- MoF6 adsorbed on bare Mo(110), coverage 0.89 per nm², intact: vdW-DF2 (remark: at best metastable, as a reacted form is lower in r2SCAN+rVV10) closest bonding distance of adsorbate F to surface Mo 2.08 angstrom